Computed values

crystal, space group, case, functional, remark, result
"e⁻ + HOCH2CH2OH → [CH2OH]⁻ + CH2OH (DEA, gas phase)", -, parent molecule: ethylene glycol, PBE0-D3(BJ)//ωB97X-D3(BJ), not checked against measurements, thermodynamic energy threshold E_thr at 0 K 3.84 eV
amorphous HfO2 with 6.7 OH per nm², -, "reaction O-H* + Hf(MeCp)2Me2 → O-Hf(MeCp)2Me* + CH4 (Hf(MeCp)2Me2 = dimethylbis(methylcyclopentadienyl)hafnium) at a full inhibitor layer of (dimethylamino)trimethylsilane (bound by SiMe3(NMe2) + H* → SiC3H9* + C2H7N; 2.5 per nm²), less one molecule per cell,, 1.19 nm² cell, gas at 10 Pa", transition-state theory on ωB97M-V//r²SCAN+rVV10, not checked against measurements; one patch of a glass that a learned potential made; with estimated vibrations, Arrhenius E_a of the reaction from the adsorbed state at 250 °C 1.41 eV; decadic logarithm of the rate coefficient in s⁻¹ for reaction out of the adsorbed state at 250 °C -2.0; log10 of the fraction of impinging molecules that react at 250 °C -9.5
cleavage of the Ge–O bond in GeH3-OH by aqueous HF, -, "explicit solvation by 3 further H2O, 1 mol dm⁻³ etchant, by an associative mechanism", ωB97M-V/SMD//B3LYP-D4, "this method missed its lab check; in ωB97M-V/SMD it lies below a neighboring minimum, so is no barrier from that side", "Gibbs activation energy ΔG‡ of TS1 measured from the separate reactants (2 H transfers with formation of the Ge-F bond, 25 °C) 65.3 kJ/mol; Gibbs free energy of TS2 (2 H transfers) relative to the separated reactants at 25 °C 65.0 kJ/mol"
hydroxylated α-cristobalite SiO2(101) with 4.9 single silanols per nm², -, "reaction O-Hf(MeCp)2(OMe)* + O3 → O-Hf(MeCp)(OMe)(MeCpO3)* (oxidant's insertion; following O-H* + Hf(MeCp)2Me(OMe) → O-Hf(MeCp)2(OMe)* + CH4; the grafted Hf is bonded to one O of the surface), 1.63 nm² surface cell", HSE06-D3(BJ)//r²SCAN+rVV10 with a ωB97M-V cluster correction, not checked against measurements; one determinant describes ozone poorly, E_a from an intermediate -0.09 eV; max(E_j − E_i) over all states i and later states j of the reaction path 0.00 eV
GeO2 in the anatase structure, -, "fully relaxed, I41/amd, axes of the ideal anatase cell, a ≤ b", DFT-LDA, the same calculation in PBEsol on the r2SCAN+rVV10 structure missed its lab check, electronic dielectric constant along a 3.91; ion-clamped dielectric constant along b 3.91; high-frequency dielectric constant along c 3.98
"decomposition of adsorbed Ir(cyclo[C(CH2)CHCHCHCH])(1,5-cyclooctadiene) to adsorbed Ir(1,5-cyclooctadiene) and adsorbed cyclo[C(CH2)CHCHCHCH] on the (111) surface of iridium", -, "cod: 1,5-cyclooctadiene", harmonic transition-state theory on rev-vdW-DF2, this method missed its lab check on barriers, "log10 of the rate constant of the forward reaction in s⁻¹ at 200 °C 9.2; log10 of the rate constant of the forward reaction in s⁻¹ at 300 °C 10.0; log10 of the rate constant of the forward reaction in s⁻¹ at 400 °C 10.5; lg(k_rev/s⁻¹) at 300 °C, site-normalised, unit coverages 4.5"
gas-phase dissociation MoO(OMe)⁺ → Mo(OMe)⁺ + O, -, -, ωB97M-V//ωB97X-D3(BJ), not checked against measurements, D(0 K) 6.10 eV
Si2N2O, Cmc21, "vacancy of Si, net spin 1 μB at charge +1 and 0 μB at charge 0", HISS, such values missed their lab check, "photon energy of vertical emission on electron capture at charge +1, if radiative 4.50 eV; vertical excitation energy from the defect level to the CBM, initial charge state 0 6.84 eV; vertical optical emission energy, defect to valence band, charge 0 before capture 0.59 eV; vertical valence-band-to-defect transition energy, initial charge +1 2.93 eV"
a-InGaZnO4 at a low density of 5.24 g/cm³, -, "O atom (bonded to 3 In and 1 Ga; 3.83 Å from the defect) at an O vacancy (charge 0; the missing O was bonded to 2 Ga and 1 Zn; nearest metals Ga at 1.4 Å, Ga at 1.6 Å, Zn at 2.2 Å, Ga at 3.3 Å and In at 3.3 Å)", r2SCAN meta-GGA, not checked against measurements; a learned potential made the glass; with the core hole its sign may differ, O 1s BE shift (initial state only) vs. mean O BE of the defect-free film 0.48 eV; initial-state O 1s core-level shift (CLS) from the same atom's binding energy in the pristine structure 0.05 eV
single C_Al defect in the first atomic layer of RhAl(110) (Al/Rh termination), -, C shifts off the site during geometry optimization, BEEF-vdW on rescaled rev-vdW-DF2 geometries, the same calculation in rev-vdW-DF2 missed its lab check on pure metals, "formation energy of substitutional C at the Al site with respect to CH4(g) − 2 H2(g) and Al(s) 5.35 eV; solute segregation energy (zero at the corresponding site 4.3 Å deep, negative where this site is more stable) -1.11 eV"
YZn5, P6/mmm, r2SCAN structure, PBEsol + Boltzmann transport with a constant relaxation time, the same calculation in r2SCAN missed its lab check on Hall coefficients for a constant mean free path, "normal Hall coefficient at 295 K (low field along a, negative for n-type conduction) 2.66 ×10⁻¹⁰ m³/C; low-field ordinary Hall coefficient R_H at 295 K for B ∥ c 4.02 ×10⁻¹⁰ m³/C; 295 K ordinary Hall coeff. (low field, avg. over directions, − for electrons, + for holes) 3.11 ×10⁻¹⁰ m³/C"
wurtzite CdS, P63mc, B interstitial defect, HSE06 hybrid DFT, a lower state may be missing; this method missed its lab check, maximum stable charge state 3 e; q_min (lowest stable charge state) 0.00 e
"amorphous multicomponent oxide with In, Ga and Zn cations in a mole ratio of 1:3:6", -, "Ga atom (bonded to 4 O; 3.37 Å from the defect) at an O vacancy holding one H (charge +1; as H on metal; the missing O was bonded to 1 In, 1 Ga and 1 Zn; nearest metals Ga at 2.0 Å, Zn at 2.3 Å, In at 2.7 Å, Zn at 3.3 Å and Zn at 3.5 Å)", r2SCAN meta-GGA, "not checked against measurements; a learned potential made the glass; includes a lasting rearrangement of the glass; without the cell's charged background, about 0.2 eV higher per unit of positive charge; with the core hole its sign may differ", Ga 1s BE shift (initial state only) vs. mean Ga BE of the defect-free film -0.40 eV; initial-state Ga 1s core-level shift (CLS) from the same atom's binding energy in the pristine structure 0.09 eV
gas-phase ion-pair formation e⁻ + Ir(thd)(CO) → Ir(thd)⁻ + CO⁺ + e⁻, -, "thd: 2,2,6,6-tetramethyl-3,5-heptanedionato", r²SCAN-D4//ωB97X-D3(BJ), not checked against measurements; a ground state's spin is unsure, thermodynamic energy threshold E_thr at 0 K 16.49 eV
amorphous MoO3 with 4.1 OH per nm² (a model of molybdenum's native oxide), -, "bis(acetylacetonato)dicarbonylruthenium adsorbed, 1.46 nm² cell", transition-state theory on optB88-vdW//r²SCAN+rVV10, not checked against measurements; one patch of a glass that a learned potential made, k_B T² d ln k_des/dT for molecular desorption at 250 °C 1.27 eV; decadic logarithm of the molecular desorption rate constant in s⁻¹ at 150 °C 4.6; decadic logarithm of the molecular desorption rate constant in s⁻¹ at 250 °C 7.5; decadic logarithm of the molecular desorption rate constant in s⁻¹ at 350 °C 9.5; decadic logarithm of the molecular desorption rate constant in s⁻¹ at 450 °C 10.9
gas-phase dissociative electron attachment e⁻ + SiCl3(OtBu) → SiCl2(OtBu)⁻ + Cl, -, -, ωB97M-V//ωB97X-D3(BJ), not checked against measurements, thermodynamic energy threshold E_thr at 0 K 2.33 eV
CSi, P63mc, "4H, uniaxial tensile stress along [0001]", RPBE, not checked against measurements, critical engineering strain ε_c at peak tensile stress 15 %
free-standing (001) slab of polar orthorhombic (Pca21) Hf0.5Zr0.5O2 with 6 cation layers, -, "polar axis c, Hf and Zr in alternate planes, with 2 × (O added as a peroxide) on each face per 26 Å² cell, faces named by its polarization as cut", one-shot HSE06 on r²SCAN+rVV10 orbitals and geometries, "not checked against measurements; the film left that phase as it relaxed, and what it became depends on the search; the k-mesh can miss a band edge", ionisation energy E_I on the P+ side 7.45 eV; VBM depth below the vacuum level of the negative polar face 8.51 eV; electron affinity of the positive polar surface 2.70 eV; electron affinity χ of the negatively poled surface 3.77 eV; calculated band gap (counting any surface states) 4.8 eV
AlNi, Pm-3m, "freestanding 0.72 nm thick membrane with (100) surface orientation, made, 5-atomic-layer slab, Al termination on both surfaces, ordered N overlayer adsorbed on the upper one at a coverage of 6.1 atoms/nm², 300 K, current ∥ [011]", r2SCAN meta-GGA, not checked against measurements, ballistic Landauer conductance per width 7.13 G₀/nm; G_ballistic/A 0.772 ×10¹⁵ S/m²; ratio of ballistic conductance per cross-sectional area to that of the bulk 0.751; conductivity relative to bulk at the same constant relaxation time 0.675
the aqueous cleavage of the Si-O bond of Si(OH)2F-OSi(OH)3 (a cluster model of SiO2) by H3PO4 with H3O⁺, -, "3 further explicit waters, etchant at 1 mol/L, its parts already together, associative path", r²SCAN-D4/SMD//B3LYP-D4, this method missed its lab check, "relative Gibbs energy of the post-reaction complex (25 °C, separated reactants as zero) 20.5 kJ/mol"
amorphous InGaO_x (In/Ga = 1/5), -, "Ga atom (neighbours O at 1.82, 1.85, 1.86 and 1.89 Å; nearest metal Ga at 3.09 Å; 4.36 Å from the defect) at an O vacancy (charge +1; the missing O was bonded to 3 Ga; nearest metals Ga at 1.8 Å, Ga at 2.2 Å, Ga at 2.2 Å, Ga at 2.7 Å and Ga at 3.4 Å)", LAK on r²SCAN geometries, not checked against measurements; a learned potential made the glass; the isotropic part lacks core polarization; this form is never the stable one in HSE06, ⁶⁹Ga Fermi-contact hyperfine constant 91.0 MHz; gallium-69 principal hyperfine value of least magnitude 88.0 MHz; gallium-69 principal hyperfine parameter A of intermediate magnitude 88.0 MHz; largest-magnitude principal value of the ⁶⁹Ga hyperfine tensor 98.0 MHz
the reactant complex of the gas-phase protolysis Ir(MeCp)(cod) + HI → Ir(cod)I + MeCpH, -, "singlet; MeCpH: 1-methylcyclopentadiene, cod: 1,5-cyclooctadiene", PW6B95-D3(BJ)//ωB97X-D3(BJ), not checked against measurements, ΔH_298 with respect to the isolated reactants -29.8 kJ/mol
Lu5Sn3, P63/mcm, structure optimized with r2SCAN, HSE06 + Boltzmann transport with a constant relaxation time, the same calculation in r2SCAN missed its lab check on Hall coefficients for a constant mean free path; may not be converged, "normal Hall coefficient at 295 K (low field along a, negative for n-type conduction) -18.0 ×10⁻¹⁰ m³/C; low-field ordinary Hall coefficient R_H at 295 K for B ∥ c -10.7 ×10⁻¹⁰ m³/C; 295 K ordinary Hall coeff. (low field, avg. over directions, − for electrons, + for holes) -15.6 ×10⁻¹⁰ m³/C"
Cu2O(100) with 5.6 bridging OH/nm² (model of native copper oxide), -, "bis(ethylcyclopentadienyl)ruthenium adsorbed on a full inhibitor layer of (dimethylamino)trimethylsilane (bound by SiMe3(NMe2) + H* → SiC3H9* + C2H7N; 2.8 per nm²), less one molecule per cell,, 1.43 nm² supercell", transition-state theory on optB88-vdW//r²SCAN+rVV10, not checked against measurements; with estimated vibrations, k_B T² d ln k_des/dT for molecular desorption at 250 °C 0.96 eV; decadic logarithm of the molecular desorption rate constant in s⁻¹ at 150 °C 6.8; decadic logarithm of the molecular desorption rate constant in s⁻¹ at 250 °C 9.0; decadic logarithm of the molecular desorption rate constant in s⁻¹ at 350 °C 10.5